Computed values

titanium dibromide [P-3m1, #164] by r2SCANh -> spin moment of Ti 1.59 μB
gamma-titanium aluminide by PBE+D3 -> spin moment of Ti 0.00 μB